HSE06 on r2SCAN geometries predicts that an O atom (bonded to 2 In, 1 Ga and 1 Zn at 1.88 to 2.19 Å) in amorphous In-Ga-Zn oxide (In:Ga:Zn = 3:1:2) (defect-free, quenched sample 7) (remark: such values missed their lab check; a learned potential made the glass) has a C_Q (e²qQ/h) of ¹⁷O of 2.53 MHz.
HSE06 (relaxed in HSE06) predicts that O-vacancy defect in a-In-Ga-Zn-O of metal composition In:Ga:Zn = 10:1:1 (atomic) (N = 177 atoms, sample 3, EF − E_CBM = 0, with respect to ½O2) (remark: a learned potential made the glass; not checked against measurements) has a minimum formation energy among the sites for charge 0 of 2.28 eV.
HSE06 on r2SCAN+rVV10 geometries predicts that oxygen-deficient antipolar Pbca Hf0.5Zr0.5O2 with cation fractions of 12.5% La and 6.25% Ti compensated by vacancies at 3.12% of the oxygen positions (cell and ions relaxed to zero stress, single Hf13Zr13La4Ti2O62 SQS cell) (remark: not checked against measurements) has a calculated band gap (counting any defect levels) of 4.8 eV.
r²SCAN gives an O atom (bonded to 2 In and 2 Zn; 2.66 Å from the defect) at an O vacancy (charge +2; the missing O was bonded to 1 In, 1 Ga and 2 Zn; nearest metals Zn at 2.1 Å, Zn at 2.2 Å, In at 2.4 Å, Ga at 2.5 Å and In at 3.0 Å) in In-Ga-Zn oxide (amorphous, 2:1:3 metal atomic ratio) (remark: such values missed their lab check; a learned potential made the glass) a C_Q (e²qQ/h) of ¹⁷O of -2.67 MHz and a ηQ of 0.64.
HSE gives interstitial O near the interface of amorphous Al2O3 on amorphous InGaZnO4 (3.9 Å into the amorphous InGaZnO4 from interface 1, bonded to 1 Ga + 2 O at charge +2, bonded to 1 Ga + 2 In at charge -2) (remark: one site in one model; this method missed its lab check) an isotropic O-17 hyperfine coupling constant of the atom with the largest spin density, charge state -1 of -47.7 MHz.
r²SCAN gives ZrO2 with the monoclinic P21/c structure, Sc acceptors on 6.25% of the cation sublattice, O-site vacancies (1.56%) providing charge compensation (on a (001) polar-phase template at +3% epitaxial strain, in its own energetically favored orientation, one Zr30Sc2O63 quasirandom configuration) (remark: not checked against measurements) an average clamped static dielectric constant of 20.3, an εzz(0) at fixed strain, z along the film normal, long and twofold axes perpendicular to z of 21.9, a direction-averaged optical permittivity of 4.79, a lowest principal clamped static permittivity ε^S of 17.5, a median principal value of the static relative permittivity tensor, constant strain of 21.3 and a largest principal low-frequency dielectric constant, clamped (fixed strain) of 22.0.
optB88-vdW//ωB97M-V predicts that the gas-phase reaction Si2H6 → SiH4 + SiH2 (remark: the same calculation in ωB97M-V missed its lab check on main-group barriers; the saddle lies below the separated products) has a single-step activation enthalpy at 298 K of 165.2 kJ/mol.
RPBE//rev-vdW-DF2 gives the dissociation of adsorbed SiH2Cl into adsorbed SiH2 and Cl on Ir(111) (remark: further bonds break past the saddle) an activation energy from the adsorbed reactant of 0.40 eV.
ωB97M-V//ωB97X-D3(BJ) gives the dissociation of HfCl(NH3)⁺ into HfCl and NH3⁺ in the gas phase (remark: not checked against measurements; spin-contaminated) a ΔE of dissociation at 0 K of 5.38 eV.
r2SCAN on r2SCAN+rVV10 geometries gives the reaction P=O + NH3 → P(NH2)-OH of one molecule with one P=O bond in phosphosilicate glass with one P to eight Si (modelled as Si32P4O74) (at one 1.45 Å bond picked for a low transition state and for a low product, with the attacked P bonded to 4 O, and the double bond's O to 1 P) (remark: not checked against measurements; the glass is a bond-switching model; other bonds change too) an energy of the pre-reaction complex relative to the gas-phase molecule and the bare glass of -0.51 eV.
r2SCAN-D4/SMD//B3LYP-D4 gives the aqueous oxidation of the Si-H bond of Si(SiH3)(NH2)(OH)-H (a cluster model of silicon with nitrogen) by peracetic acid (explicit solvation by 3 extra waters, 1 molar etchant, oxidation in more than one elementary step) (remark: this method missed its lab check; probably overstates the barrier, as another protonated group would leave first) a ΔG‡(25 °C, largest rise from reactants or any earlier minimum) of 28.2 kJ/mol and a base-10 logarithm of the per-bond Eyring rate in s⁻¹ at 25 °C and an etchant concentration of 1 mol L⁻¹ of 7.8.
r²SCAN predicts that an O atom (bonded to 4 Zn; 2.63 Å from the defect) at an O vacancy holding one H (charge -1; as H on metal; the missing O was bonded to 4 Zn; nearest metals Zn at 1.8 Å, Zn at 1.8 Å, Zn at 2.2 Å, Zn at 2.7 Å and Zn at 3.3 Å) in a-GaZnO (Ga:Zn = 1:5) (remark: such values missed their lab check; a learned potential made the glass; metals trap two of the electrons, and in HSE06 such forms are almost never as stable as charge +1) has a C_Q (e²qQ/h) of ¹⁷O of -2.05 MHz and a ηQ of 0.26.
r2SCAN+rVV10 gives W adatom on a free-standing 1T-PtSe2 monolayer containing a single top-layer Se vacancy (remark: not checked against measurements; may not be converged; a trap on the path costs more to leave; from below, a trap on the path costs more to leave; assumes that the spin changes freely) an out-of-plane diffusion barrier across the sheet from the top side, from the landing site of 3.00 eV and an out-of-plane diffusion barrier across the sheet from the bottom side, from the landing site of 0.02 eV.
r2SCAN ΔSCF gives an O atom (neighbours Ga at 1.87 Å (which has 4 O), Zn at 2.02 Å (4 O), Zn at 2.08 Å (4 O), Zn at 2.31 Å (4 O); 2.75 Å from the defect) at an O vacancy holding one H (charge +1; as H on metal; the missing O was bonded to 2 Ga and 1 Zn; nearest metals Zn at 1.9 Å, Ga at 1.9 Å, Ga at 1.9 Å, Ga at 3.2 Å and Ga at 3.4 Å) in In-Ga-Zn oxide (amorphous, 1:1:4 metal atomic ratio) (remark: not checked against measurements; a learned potential made the glass; without the cell's charged background, about 0.2 eV higher per unit of positive charge) an O 1s binding energy relative to the average for oxygen in the defect-free film of 0.26 eV.
RPBE gives substitutional Ti on Ni sites at the (101) twin boundary of MnP-type NiSi (solute concentration at the boundary of 1 atom/1.01 nm²) (remark: not checked against measurements; the solute relaxes over 1 Å off that site) a solute segregation energy to the energetically preferred site from a substitutional site in bulk NiSi (negative if bound) of -1.07 eV.
ωB97M-V gives the gas-phase reaction TiCp2Me2 + H2 → TiCp2HMe + CH4 a magnitude of the imaginary frequency at the transition state of 504 cm⁻¹, a R(H-H) at the transition state, bond breaking of 0.853 Å, a Ti-C distance of the breaking bond at the TS of 2.377 Å, a C-H distance of the forming bond at the TS of 1.635 Å and a Ti-H distance of the forming bond at the TS of 1.856 Å.
PBEsol on r2SCAN geometries predicts that dissolved Na in Ru (space group P63/mmc) (remark: the same calculation in r2SCAN missed its lab check on differences between solutes) has an equilibrium activation enthalpy of vacancy-assisted diffusion, with its most stable site as the zero of energy of 4.84 eV.
rev-vdW-DF2//r2SCAN+rVV10 predicts that O3 adsorbed at the bare (100) facet of MgO (molecular adsorbate, areal density 0.71 nm⁻²) (remark: the gap nearly closes, so it's sensitive to the cell and method) has an adsorption energy, defined as E(adsorbate/surface) − E(surface) − E(free adsorbate) of -0.84 eV.
RPBE//rev-vdW-DF2 gives the reaction Al(CH3CH(CH2)CH3)3I* → Al(CH3CH(CH2)CH3)2I* + CH3CH(CH2)CH3* on Al-terminated θ-CuAl2(001) (remark: this method puts whole depositions too far uphill) a surface reaction energy ΔE, each adsorbate in its own cell of -0.48 eV.
B3LYP-D4/C-PCM with no outer waters gives aqueous [AsO3(HO2)]²⁻ (tetrahedral, singlet, ligand bound by 1 O, protonated at O; ligand, in any protonation state: peroxide) a highest harmonic vibrational frequency of 3253 cm⁻¹.
ωB97M-V/SMD//B3LYP-D4 predicts that the second transition state in the aqueous cleavage of the Si-C bond of Si(CH2SiH3)2F-CH2SiH3 (a cluster model of SiC or SiCO) by OH⁻ (3 further explicit waters, etchant at 1 mol/L, associative path; at this point: Si-C breaks and H transfer) has a Wiberg bond order between the central Si and the leaving C of 0.18, an IAO-derived charge of the silicon center of 1.71 e and a charge of the departing C atom in the intrinsic atomic orbital basis of -1.20 e.
r2SCAN+rVV10 predicts that the etch step (*O)SiF3 + PF5(g) → *OPF4 + SiF4(g) (PF5 breaking the last Si-O back bond; once the site has reacted with 1 HF) on (0001) face of alpha-quartz SiO2 bearing 9.7 geminal silanols per square nanometer (A_cell = 1.44 nm²) (remark: not checked against measurements) has an adsorption energy E_ads before reaction (negative = exothermic) of -0.34 eV and a rxn energy (sep. reactants → sep. products, best site found) of 0.16 eV.
RPBE//rev-vdW-DF2 gives H atom transfer from adsorbed SiH4 to the Si-terminated NbSi2(10-12) surface, leaving SiH3* an activation energy from the adsorbed reactant of 0.04 eV and an energy of the activated complex relative to the reactant in the gas phase of -0.18 eV.
r2SCAN+rVV10 predicts that Ca-substituted polar orthorhombic HfO2 with Ca on 3.12% of cation sites and 1.56% of the O sites vacant to compensate it ((111)-oriented film at 0% epitaxial strain, biaxial, one Hf31CaO63 special quasirandom structure, uniform switching in which polar layers become spacers and vice versa) (remark: this method missed its lab check; another path to the same state is lower; real films switch at far lower fields) has a forward intrinsic coercive field (maximum-slope estimate from the switching path) of 15.4 MV/cm and an intrinsic switching field from the maximum slope of the energy path, backward of 13.6 MV/cm.